Computed values

We ran GGA-PBEsol on Cr2Pd6Ni (space group Fmmm, No. 69) (remark: not the ground state) and found that its volume is 13.7 Å³/atom.

When the (010) surface of SrO2 (space group C2/c) (3.8 Å film) is calculated with r2SCAN+rVV10, the ionization potential is 4.70 eV.

We ran HSE on La2CrO6(001) surface (space group C2/c, No. 15) (4.0 Å thick film) and found that its electron affinity is 2.26 eV.

We ran SCAN+rVV10 on Zr3Te (space group P4/mmm, No. 123) and found that its density of states within about 0.2 eV of the Fermi level is 0.805 states/eV per atom and its mean Fermi velocity is 3.657 10⁵ m/s.

When HgAs2(11-20) surface (space group P-3m1, No. 164) (11.1 Å thick film) is calculated with GGA-PBEsol, the calculated band gap is 0.00 eV.

When LaY3Lu4O12 (space group Pm, No. 6) is calculated with HSE, the median energy of the optical transitions is 10.51 eV.

We ran MACE-MPA-0 (machine-learned potential) on Na2Li2V4Se5S3 (space group Cm) and found that its volume is 18.1 Å³/atom.

When Pb2CGe (space group R3m) is calculated with GGA-PBEsol, the formation energy is 1.03 eV/atom.

When BeCdSe2 (space group Pmn2_1, No. 31) is calculated with PET-MAD-S 1.6 (machine-learned potential) (remark: without LO-TO splitting), the highest zone-center phonon is 511 cm-1.

We ran GGA-PBEsol on Pd3Ni7 (space group C2/m) and found that its bulk modulus is 217 GPa.

We ran HSE12s on neutral antisite Sb on the Ga sublattice (SbGa) (4-fold site) in Sr2Pt4Ga3Sb (space group P-4m2, No. 115) (30-site supercell) and found that its density of states within about 0.4 eV of the Fermi level is 0.322 states/eV per atom.

We ran vdW-DF-cx on Hf2RuAl3(10-10) surface (space group P6_3/mmc, No. 194) (13.6 Å thick film) and found that its work function is 3.50 eV.

When a neutral Bi vacancy defect (VBi) in AuNiBi2 (space group P-3m1, No. 164) (36-atom supercell, elemental reference states) is calculated with mBEEF (remark: doubtful: it includes the strain energy of another functional's geometry), the formation energy is 1.57 eV.

When Nb2Cr3Al (space group R-3m) is calculated with TM, the density of states within about 0.4 eV of the Fermi level is 0.644 states/eV per atom.

We ran HSE on gallium(III) arsenate(110) surface (space group C222_1, No. 20) (5.0 Å thick film) and found that its surface energy is 0.46 J/m2.

When CsAg3Se2(100) surface (space group C2/m, No. 12) (15.2 Å thick film) is calculated with HSE, the ionization potential is 4.19 eV.

When YTi6Sn4 (space group R-3m) is calculated with PET-OMat-S (machine-learned potential), the shear modulus (Hill average) is 38.40 GPa, the Young's modulus (Hill average) is 101.6 GPa, the elastic constant C11 is 148.4 GPa, the elastic constant C12 is 73.66 GPa, the elastic constant C13 is 51.36 GPa and the elastic constant C33 is 213.8 GPa.

We ran GGA-PBEsol on an In-on-Ge substitution (InGe) in Sc2GeSe4 (space group I4_1/amd, No. 141) (site fraction 1/4) and found that its substitution energy is -0.54 eV.

We ran r²SCAN on Mo substituting for Ta in Ta2O5 (space group Cmmm) (12.5% Mo) and found that its lattice constant a is 3.849 Å, its lattice constant b is 12.91 Å and its lattice constant c is 3.888 Å.

We ran r2SCAN+rVV10 on a Pb-on-Sr substitution (PbSr) in antiferrodistortive strontium titanium oxide (site fraction 1/8) and found that its substitution energy is 4.71 eV.

When Zn substituting for Fe in FePtPdNi5 (space group P4/mmm) (1 in 4) is calculated with GGA-PBEsol, the lattice constant a is 3.679 Å, the lattice constant c is 6.942 Å, the mean distance from the doped site to its 12 nearest neighbours is 2.523 Å and the change in volume per atom is 0.258 %.

We ran HSE06+D3(BJ) on a sheet of dialuminum triselenide (space group P3m1, No. 156) (number of layers: 1) and found that its calculated band gap is 2.20 eV. In the lab, bulk Al2Se3 (α) shows a band gap of 3.1 eV.

When Mo substituting for V in VZn7 (space group Fm-3m) (1 in 4) is calculated with HSE (remark: doubtful: it includes the strain energy of another functional's geometry), the substitution energy is -0.09 eV.

We ran mBEEF on BaAg2Te2(010) surface (space group Pnma, No. 62) (9.2 Å thick film) and found that its electron affinity is 3.05 eV.